Computed values

compound & system & method & remark & core-level B 1s binding energy (from the Fermi level, calibrated to one measured line) [eV] \\
\hline
bare TiN(100) & B atom (bonded to 3 H, and to N and 2 Ti of the surface) of intact adsorbed BH3, coverage 0.86 per nm² & PBEsol ΔSCF on r²SCAN+rVV10 geometries & its lab check passed, but had no case like this & 190.12 \\